Calculated properties

With DD-r2SCANH, we obtain for α-PbO2-type germanium dioxide a median of the energy distribution of optical transitions of 13.79 eV. Calculations on Mg4Te3Se (Pm-3m) with PBEsol yield a median of the energy distribution of optical transitions of 4.419 eV and a mixing enthalpy with respect to Fm-3m MgSe and Fm-3m MgTe of 37.52 meV atom⁻¹. Calculations on Be2Si2NAs3 (C2) with PBEsol0 yield a median of the energy distribution of optical transitions of 6.064 eV. Calculations on Nb substituting for Bi in SrBi2O6 (P-31m) (25% Nb) with PBEsol (remark: doubtful: two programs disagree under PBEsol) yield a median of the energy distribution of optical transitions of 6.743 eV. With r2SCAN, we obtain for Pb5SnS3TeSe2 (Cm) a median of the energy distribution of optical transitions of 2.871 eV and a mixing enthalpy with respect to Cm SnPb5S3Te3 and Cm SnPb5S3Se3 of 1.238 meV atom⁻¹. With M06-2X, we obtain for SnCdAg2S3Se (Cm) a median of the energy distribution of optical transitions of 8.958 eV. With HSE06, we obtain for Sn3Ba2O8 (C2/m) a median of the energy distribution of optical transitions of 10.75 eV. Calculations on SnCuYS3 (Ama2) with r2SCAN yield a median of the energy distribution of optical transitions of 4.596 eV. Calculations on ZrTeSe4 (P2/m) with r2SCAN+D3(BJ) yield a median of the energy distribution of optical transitions of 2.727 eV. Calculations on SrCaGe4O10 (P1) with GW (G0W0@r2SCAN) yield a median of the energy distribution of optical transitions of 12.43 eV. With r2SCANh, we obtain for Sn2MgO3 (C2/m) a median of the energy distribution of optical transitions of 5.767 eV. Calculations on ScTaO4 (P2/m) with r2SCAN+D3(BJ) yield a median of the energy distribution of optical transitions of 8.458 eV. With r2SCANh, we obtain for NbTaAl2O8 (P2) a median of the energy distribution of optical transitions of 9.954 eV. Calculations on GaAgP2Se4S2 (C2) with r2SCAN+D3(BJ) yield a median of the energy distribution of optical transitions of 5.049 eV and a mixing enthalpy with respect to C2 AgGaP2S6 and C2 AgGaP2Se6 of 2.806 meV atom⁻¹. Calculations on an arsenic dopant on a tantalum site (AsTa) in perovskite potassium tantalate (As doping level: 25%) with PBEsol (remark: doubtful: two programs disagree under PBEsol) yield a median of the energy distribution of optical transitions of 6.082 eV. With r2SCAN, we obtain for AlGa2ScN4 (Ama2) a median of the energy distribution of optical transitions of 7.034 eV.